Crystal & Symmetry & measured & Method & Result \\
\hline
Fe$_{4}$Ti$_{3}$Si & Im$\bar{3}$m, No. 229 & - & r²SCAN & volumetric mass density 6.851 g/cc; mean NN distance 2.496 Å; a-axis length 5.764 Å; mean distance between the titanium site and the 8 closest atoms 2.496 Å \\
LaPO4 & I41/a & LaPO4 (monazite, P21/c): density 5.08 g/cm³ (calculated from cell) & HSE & volumetric mass density 5.268 g/cc; mean NN distance 1.703 Å; a-axis length 4.984 Å; c-axis lattice parameter 11.87 Å; mean distance between the phosphorus site and the 4 closest atoms 1.539 Å \\
Sc$_{4}$S$_{2}$TeSeCl$_{4}$ & Cm, No. 8 & - & HSE06+D3 & volumetric mass density 3.198 g/cc; mean NN distance 2.594 Å; a-axis length 25.73 Å; cell parameter along the b axis 3.779 Å; c-axis lattice parameter 6.538 Å; lattice parameter β (conventional cell) 104.7 deg \\
CdPbTe$_{2}$ & P4/mmm, No. 123 & - & GGA-PBEsol & volumetric mass density 7.892 g/cc; mean NN distance 3.108 Å; a-axis length 4.411 Å; c-axis lattice parameter 6.216 Å; mean distance between the cadmium site and the 6 closest atoms 3.115 Å \\
Cu4AgSn & C2/m & - & r²SCAN & volumetric mass density 9.360 g/cc; mean NN distance 2.597 Å; a-axis length 9.002 Å; cell parameter along the b axis 3.508 Å; c-axis lattice parameter 5.696 Å; lattice parameter β (conventional cell) 108.5 deg \\
ScIn$_{2}$Te$_{4}$ & R$\bar{3}$m, No. 166 & - & r²SCAN+D3(BJ) & volumetric mass density 5.475 g/cc; mean NN distance 2.856 Å; a-axis length 4.327 Å; c-axis lattice parameter 44.06 Å; average first-shell bond length around the Te site 2.886 Å \\
Au$_{2}$Ag$_{6}$Bi & Immm, No. 71 & - & r²SCAN & volumetric mass density 12.26 g/cc; mean NN distance 2.854 Å; a-axis length 3.093 Å; cell parameter along the b axis 8.894 Å; c-axis lattice parameter 12.31 Å; mean distance between the bismuth site and the 12 closest atoms 3.057 Å \\
Ba$_{2}$ZnBi$_{2}$ & Cmc2$_{1}$, No. 36 & - & HSE & volumetric mass density 6.533 g/cc; mean NN distance 3.145 Å; a-axis length 4.907 Å; cell parameter along the b axis 18.34 Å; c-axis lattice parameter 8.563 Å; mean distance between the zinc site and the 4 closest atoms 2.966 Å \\